Simulation summary

4H-SiC, Mg on the Si site neighboring a H interstitial, 4H stacking, Q = +1 e, electron spin 1, quasi-cubic (k) Si position, symmetry ≈ Cs; DD-PBE0 on HSE06 geometries; total spin-up minus spin-down population of the C atoms: 1.82 electrons; total spin-up minus spin-down population of the H atoms: 0.00 electrons; total spin-up minus spin-down population of the Mg atoms: 0.09 electrons; total spin-up minus spin-down population of the Si atoms: 0.09 electrons